[HSE06 hybrid DFT] Sr2ScInS5 (space group Cmc21): high-frequency dielectric constant = 5.35, real part of the refractive index = 2.31, refractive index anisotropy (Δn) = 0.057, sub-bandgap reflectance = 0.157, electronic polarizability αe = 30.2 Å³ per formula unit